Calculated properties

Crystal & Symmetry & Case & Theory & Remark & Result & experiment \\
\hline
PbCsO6I & P312 & - & PBE0+SOC & - & elastic stiffness coefficient c33 42.21 GPa; elastic stiffness coefficient c44 10.22 GPa; ν (Hill average) 0.321; polycrystalline longitudinal elastic wave velocity v_l 3.624 km/s; S-wave velocity of the polycrystalline material 1.860 km/s; Debye temperature Θ_D from the average sound velocity 231.1 K & - \\
intermetallic Pd3Sn4 & C2/m & - & DFT (PBEsol) & - & Debye temperature Θ_D from the average sound velocity 246.1 K & - \\
GaAsO4 & I-4 & lattice fixed to that of GaVO4 & HSEsol & - & calculated band gap 4.8 eV & - \\
copper zinc lead telluride Cu2ZnPbTe4 & I-42m & - & PET-OMat-S (machine-learned potential) & - & formation energy per atom -0.2 eV per atom & - \\
wurtzite AlP & P63mc & +1.6% biaxial strain in the (0001) plane, other dimensions held & AM05 & - & calculated lowest direct band-gap energy E_dir 2.091 eV & unstrained AlP (F-43m): smallest direct gap 3.62 eV \\
intermetallic LaAgPb & P63mc & - & PET-OMAD-S (machine-learned potential) & - & formation energy per atom -0.5 eV per atom & - \\
Ba4Te3O & Pm-3m & - & evGW@r2SCAN & - & calculated lowest direct band-gap energy E_dir 1.708 eV & - \\
intermetallic MoRuHg & I4mm & - & PET-OMAD-S (machine-learned potential) & - & lowest optical-branch frequency at the BZ center (negative for an imaginary mode) 91.12 cm^-1 & - \\
Ba2BeN2 & I4/mmm & - & DD-RSH-CAM+SOC & - & calculated lowest direct band-gap energy E_dir 2.087 eV & - \\
ZrTi2S2Se4 & P3m1 & - & MS2 & - & near-Fermi-level density of states (DOS, window half-width ≈ 0.2 eV) 0.117 states/eV per atom & - \\
titanium selenide Ti2Se3 & R-3c & (0001) in-plane biaxial strain of -0.5% & hybrid DFT (HSE06) & - & strain-induced change in total energy 0.409 meV atom⁻¹; ⟨σ_∥⟩ (tension positive) -0.622 GPa & - \\
strontium scandium niobium oxide Sr2ScNbO6 & C2/m & - & DFT (PBEsol) & - & shear modulus (VRH average) 70.20 GPa; E_VRH 183.8 GPa; ν (Hill average) 0.309; polycrystalline longitudinal elastic wave velocity v_l 6.945 km/s; S-wave velocity of the polycrystalline material 3.652 km/s & - \\
niobium cobalt boride NbCo2B4 & Immm & - & PET-OMat-S (machine-learned potential) & without LO-TO splitting & ω_max(Γ) 793 cm^-1 & - \\
MgO2 & Immm & - & hybrid DFT (HSE06) & - & mean atomic volume 9 Å^3/atom & - \\
AlB3P2Sb2 & Cmm2 & - & MS1 & - & formation energy per atom 0.1 eV per atom & - \\
magnesium zinc oxide Mg3Zn2O5 & R-3m & - & PET-OMAD-S (machine-learned potential) & - & lowest optical-branch frequency at the BZ center (negative for an imaginary mode) 95.95 cm^-1; lattice thermal conductivity at 300 K, averaged over x, y and z 8.481 W/(m K); lattice thermal conductivity perpendicular to the c axis at 300 K 9.891 W/(m K); lattice contribution to the c-axis thermal conductivity at 300 K 5.662 W/(m K); isotropic average of the lattice thermal conductivity tensor at 300 K in the absence of isotopic disorder 8.696 W/(m K) & - \\
TaSr2NO3 & Cmcm & (010) in-plane biaxial strain of -1.2% & DFT (PBEsol) & doubtful & static dielectric constant ε_0 84 & - \\
SrZnAg & P-6m2 & - & DFT-LDA & - & formation energy per atom -0.3 eV per atom & - \\
titanium gold boride Ti2AuB2 & Cmmm & - & PET-OMAD-S (machine-learned potential) & - & lowest optical-branch frequency at the BZ center (negative for an imaginary mode) 132.1 cm^-1 & - \\
strontium aluminum sulfide SrAl2S4 & I422 & - & DFT (r2SCAN) & - & hole effective mass (harmonic mean over directions) 1.383 m_e & - \\
Fr4BiAsP4 & Fmm2 & - & SCAN & doubtful: it includes the strain energy of another functional's geometry & mixing enthalpy with respect to Fmmm Fr2AsP2 and Fmmm Fr2BiP2 2.928 meV atom⁻¹ & - \\
intermetallic V3W5 & Im-3m & lattice fixed to that of Ta3W5 & DFT (r2SCAN) & - & mean nearest-neighbor separation 2.782 Å; mean distance d_avg of the 8 nearest atoms from the V site 2.782 Å & - \\
Hf2N2Se & Immm & - & DFT-LDA & - & calculated band gap 1.7 eV & - \\
magnesium gallium oxide Mg3Ga2O6 & R3m & - & DFT (PBEsol) & - & lowest optical-branch frequency at the BZ center (negative for an imaginary mode) 62.13 cm^-1; mean clamped-ion dielectric constant 3.653; lattice thermal conductivity at 300 K, averaged over x, y and z 6.683 W/(m K); lattice thermal conductivity perpendicular to the c axis at 300 K 7.992 W/(m K); isotropic average of the lattice thermal conductivity tensor at 300 K in the absence of isotopic disorder 6.767 W/(m K); n_avg (long-wavelength limit, mean over directions) 1.911 & - \\
hafnium niobium oxide HfNbO4 & I-4m2 & - & DFT (PBEsol) & - & ρ_0 × λ (∥ c) 112.4 10⁻¹⁶ Ω m²; shear modulus (VRH average) 28.62 GPa; E_VRH 81.49 GPa; elastic stiffness coefficient c11 303.4 GPa; elastic stiffness coefficient c12 191.3 GPa; elastic stiffness coefficient c13 156.5 GPa & - \\
Ag2TeBr6 & R-3 & - & TM & doubtful: it includes the strain energy of another functional's geometry & formation energy per atom -0.5 eV per atom & - \\
VZrCN & R3m & - & hybrid DFT (HSE06) & - & mean atomic volume 10 Å^3/atom & - \\
intermetallic Cr3MnSn2 & P4mm & - & MACE-MPA-0 (machine-learned potential) & - & formation energy per atom 0.2 eV per atom & - \\
iron manganese boride FeMn3B2 & Fmm2 & (001) in-plane biaxial strain of -1% & DFT (PBEsol) & - & mean atomic volume 8 Å^3/atom & - \\
chalcopyrite CdGeAs2 & - & - & DFT (r2SCAN) & - & mean atomic volume 25 Å^3/atom & - \\
intermetallic Y2GaAl & P4/mmm & - & hybrid DFT (HSE06) & - & mean atomic volume 23 Å^3/atom & - \\
magnesium cadmium telluride MgCd3Te4 & P3m1 & - & GW (G0W0 from PBE) & - & calculated lowest direct band-gap energy E_dir 1.778 eV & - \\